Simulation summary

reaction Sc(MeCp)3* → Sc(cyclo[C(CH2)CHCHCHCH])(MeCp)2* + H* on Al/Sc-terminated Al3Sc(111) precovered with 6.9 H per nm², 2.03 nm² cell
functional: RPBE//rev-vdW-DF2
remark: the barrier may be too high, as the path starts above the reactants' lowest state; the search may have missed a lower arrangement of the layer
ΔΔE_TS (covered − clean, each vs. gas phase): 0.54 eV

reaction Rh(acac)(cod)* → Rh(cyclo[CH2CH2CHCHCH2CHCHCH])(acac)* + H* on Rh(111) precovered with 4.5 C2H5 per nm², 1.57 nm² cell, acac: acetylacetonate, cod: 1,5-cyclooctadiene
functional: RPBE//rev-vdW-DF2
remark: it binds differently on the clean surface
ΔΔE_TS (covered − clean, each vs. gas phase): 1.21 eV

surface Al(CH3)3 splitting into Al(CH3)2 and CH3, all adsorbed, on Al/Co-terminated CoAl(110) precovered with 6.6 CH3 per nm², 0.91 nm² cell
functional: r2SCAN+rVV10//rev-vdW-DF2
remark: the same calculation in rev-vdW-DF2 missed its lab check on clean surfaces' barriers; the layer rearranges into a higher form than its reference, and a lower one may exist; only an estimate, as no saddle converged; the slab's lower magnetic state isn't used; it binds differently on the clean surface; DFT didn't follow the whole path; the clean surface's value is doubtful
ΔΔE_TS (covered − clean, each vs. gas phase): 2.52 eV

transfer of one fluorine atom from IrF6* to the surface, leaving IrF5*, on H-modified IrAl(110) (Al/Ir-terminated, 7.8 preadsorbed H/nm²), 1.02 nm² cell
functional: RPBE//rev-vdW-DF2
remark: the layer rearranges into a higher form than its reference, and a lower one may exist; the clean surface's value is doubtful
ΔΔE_TS (covered − clean, each vs. gas phase): -0.11 eV

reaction Al(N(CH3)2)3* → Al(N(CH3)2)2* + N(CH3)2* on Al/Ni-terminated NiAl(110) precovered with 4.3 N(CH3)2 per nm², 1.64 nm² cell
functional: optB88-vdW//rev-vdW-DF2
remark: the same calculation in rev-vdW-DF2 missed its lab check on clean surfaces' barriers; the barrier may be far too high, as the path may not begin at the reactant's lowest pose; the saddle has no imaginary mode on a rigid slab; the layer rearranges into a higher form than its reference, and a lower one may exist; the search may have missed a lower arrangement of the layer; it binds differently on the clean surface
ΔΔE_TS (covered − clean, each vs. gas phase): 3.46 eV

Si3H8* → SiH3SiHSiH3* + H* on the Si-terminated tetragonal MoSi2(112) surface with 1.8 C6H6/nm² preadsorbed, 1.65 nm² cell
functional: optB88-vdW//rev-vdW-DF2
remark: the same calculation in rev-vdW-DF2 missed its lab check on clean surfaces' barriers; the clean surface's cell may differ in width; it binds differently on the clean surface
ΔΔE_TS (covered − clean, each vs. gas phase): 0.04 eV

surface reaction CH3CH(CH3)OH* → CH3CH(CH2)OH* + H* over Ru(0001) in the presence of 2.5 adsorbed acac groups per nm², 1.59 nm² cell, acac: acetylacetonate
functional: rev-vdW-DF2
remark: this method missed its lab check on clean surfaces' barriers; the clean surface's cell may differ in width
ΔΔE_TS (covered − clean, each vs. gas phase): 0.38 eV

surface reaction MoF6_ad → MoF5_ad + F_ad on Si-terminated Mo3Si(110) in the presence of 7.4 coadsorbed Cl per nm², 1.35 nm² cell
functional: optB88-vdW//rev-vdW-DF2
remark: the same calculation in rev-vdW-DF2 missed its lab check on clean surfaces' barriers; the layer rearranges into a higher form than its reference, and a lower one may exist; it binds differently on the clean surface
ΔΔE_TS (covered − clean, each vs. gas phase): 0.68 eV

the reaction Mo((CH3)3CN)2Cl2* → Mo(CH3C(CH2)(CH3)N)((CH3)3CN)Cl2* + H* on Mo(110) precovered with 14.3 Al per nm², 1.75 nm² cell
functional: r2SCAN+rVV10//rev-vdW-DF2
remark: the same calculation in rev-vdW-DF2 missed its lab check on clean surfaces' barriers; the clean surface was searched harder than the layer
ΔΔE_TS (covered − clean, each vs. gas phase): 3.37 eV

elementary step Si2H6* → SiH3SiH2* + H* on NiSi(111) (Ni/Si termination, CH2CHCH2 precoverage 1.7 nm⁻²), 1.16 nm² cell
functional: RPBE//rev-vdW-DF2
remark: it binds differently on the clean surface; the clean surface's value is doubtful
ΔΔE_TS (covered − clean, each vs. gas phase): 0.12 eV

the reaction Si2Cl6* → SiCl2SiCl3* + Cl* on Si-terminated CoSi2(111) precovered with 0.7 iPr-dad per nm², 1.49 nm² cell, iPr-dad: 1,4-diisopropyl-1,4-diazabutadiene
functional: r2SCAN+rVV10//rev-vdW-DF2
remark: the same calculation in rev-vdW-DF2 missed its lab check on clean surfaces' barriers; the clean surface's cell may differ in width
ΔΔE_TS (covered − clean, each vs. gas phase): 0.00 eV

reaction Al(N(CH3)2)3* → Al(N(CH3)2)2* + N(CH3)2* on Al-terminated θ-CuAl2(001) precovered with 2.2 dmap per nm², 1.83 nm² cell, dmap: 1-dimethylamino-2-propoxide
functional: r2SCAN+rVV10//rev-vdW-DF2
remark: the same calculation in rev-vdW-DF2 missed its lab check on clean surfaces' barriers; the surface itself rearranges; the layer rearranges into a higher form than its reference, and a lower one may exist
ΔΔE_TS (covered − clean, each vs. gas phase): 1.90 eV

IrCl(CO)3* → Ir(CO)3* + Cl* elementary reaction on Si-terminated IrSi ((011) facet, axes b < a < c) with an I precoverage of 7.6 per nm², 1.57 nm² cell
functional: r2SCAN+rVV10//rev-vdW-DF2
remark: the same calculation in rev-vdW-DF2 missed its lab check on clean surfaces' barriers; the saddle has no imaginary mode on a rigid slab; the layer rearranges into a higher form than its reference, and a lower one may exist; it binds differently on the clean surface
ΔΔE_TS (covered − clean, each vs. gas phase): 4.71 eV

surface reaction SiH3N(CH3)2* → N(CH3)2* + SiH3* over Si-terminated tetragonal WSi2(112) pre-covered by 4.8 adsorbed CH3 per square nanometre, 1.24 nm² cell
functional: rev-vdW-DF2
remark: this method missed its lab check on clean surfaces' barriers; the layer rearranges into a higher form than its reference, and a lower one may exist; it binds differently on the clean surface
ΔΔE_TS (covered − clean, each vs. gas phase): 1.44 eV

the reaction Ir(CH2CHCHCH2)(Cp)* → Ir(CH2CHCCH2)(Cp)* + H* on Ir(211) precovered with 7.7 NH per nm², 1.82 nm² cell
functional: optB88-vdW//rev-vdW-DF2
remark: the same calculation in rev-vdW-DF2 missed its lab check on clean surfaces' barriers; the barrier may be too high, as the path starts above the reactants' lowest state; the clean surface was searched harder than the layer; it binds differently on the clean surface
ΔΔE_TS (covered − clean, each vs. gas phase): 3.23 eV

reaction cyclo[CCHCHCHCH]* → cyclo[CCCHCHCH]* + H* on Si-terminated PtSi(011) (axes b < a < c) precovered with 12.7 Pt per nm², 1.58 nm² cell
functional: RPBE//rev-vdW-DF2
remark: the layer has a lower arrangement that the search missed; the surface itself rearranges; counts from the reactant's rearranged layer; the top may be too high, as its layer is in a higher form than the reactant's; the layer is metastable
ΔΔE_TS (covered − clean, each vs. gas phase): 0.42 eV

elementary step SiHCl3* → SiHCl2* + Cl* on CoSi(100) (Co/Si termination, CO precoverage 3.4 nm⁻²), 1.17 nm² cell
functional: rev-vdW-DF2
remark: this method missed its lab check on clean surfaces' barriers; only an estimate, as no saddle converged; the clean surface's value is doubtful
ΔΔE_TS (covered − clean, each vs. gas phase): -0.10 eV

reaction Ru(Me-amd)2(CO)2* → Ru(Me-amd)2(CO)* + CO* on Al-terminated RuAl(100) precovered with 4.3 C2H5 per nm², 1.61 nm² cell, Me-amd: N,N'-dimethylacetamidinate
functional: optB88-vdW//rev-vdW-DF2
remark: the same calculation in rev-vdW-DF2 missed its lab check on clean surfaces' barriers; it binds differently on the clean surface
ΔΔE_TS (covered − clean, each vs. gas phase): 2.23 eV

the reaction TiCpCl3* → TiCl3* + (Cp)* on Si-terminated C54-TiSi2(111) precovered with 17.6 Ti per nm², 1.36 nm² cell
functional: optB88-vdW//rev-vdW-DF2
remark: the same calculation in rev-vdW-DF2 missed its lab check on clean surfaces' barriers; DFT didn't follow the whole path; it binds differently on the clean surface
ΔΔE_TS (covered − clean, each vs. gas phase): -4.26 eV

SiCl4(ads) → SiCl3(ads) + Cl(ads) on Ni-terminated δ-Ni2Si(100) (axes b < a < c), Si-precovered at 15.3 nm⁻², 1.05 nm² cell
functional: r2SCAN+rVV10//rev-vdW-DF2
remark: the same calculation in rev-vdW-DF2 missed its lab check on clean surfaces' barriers; it binds differently on the clean surface; the clean surface's value is doubtful
ΔΔE_TS (covered − clean, each vs. gas phase): 1.06 eV